compound & symmetry & functional & result \\
\hline
CrBrCl2 & C2/m & hybrid DFT (HSE06) & computed Eg (direct) 3.49 eV \\
(112̄2)-oriented hexagonal BiRh₂Sn surface & P6̄m2 & DFT (r2SCAN) & vacuum work function 4.3 eV \\
tetragonal S₄SnZn₂ & I4̄ & DFT (r2SCAN) & heat of formation -0.7 eV/atom \\
orthorhombic Ga₃NO₃ & Imm2 & DFT (r2SCAN) & mass density 6.24 g/cm^3; energy above the lowest-energy combination of other phases 82 meV/atom; atomization energy per atom 4.68 eV/atom \\